formula  space group  method  V/N [Å^3/atom]
B2 IrAl  Pm-3m  SCAN  13.1